{"formula": "gas-phase reaction AlMe2Cl + HF → AlMe2F + HCl", "xc": "transition-state theory on PBE0-D3(BJ)", "remark": "not checked against measurements; the saddle lies below the separated products; the reactants first form a complex; the barrier from the reactants' complex may be much higher", "base-10 logarithm of the per-molecule reaction rate in s⁻¹ at 200 °C and p(co-reactant) = 100 Pa": 6.9, "base-10 logarithm of the per-molecule reaction rate in s⁻¹ at 300 °C and p(co-reactant) = 100 Pa": 6.1, "base-10 logarithm of the per-molecule reaction rate in s⁻¹ at 400 °C and p(co-reactant) = 100 Pa": 5.6}
{"formula": "amorphous SiO2 (OH/Si = 1/6, modeled as Si36O75H6)", "case": "reaction Si-OH + H2O → Si-OH + H2O of one molecule with one Si-OH bond, at a representative 1.6 Å Si–O bond, with the attacked Si coordinated by 4 O, and the leaving O by 1 H and 1 Si at 126° to that bond", "xc": "PBE0-D3(BJ) on r²SCAN+rVV10 geometries", "remark": "barely checked against measurements; the glass is a bond-switching model; other bonds change too; probably about 0.2 eV too low, to judge by coupled cluster on molecules; includes the molecule's move from another atom, where it may react more easily", "activation energy Ea from the lowest-energy pre-reaction state at the bond [eV]": 0.84}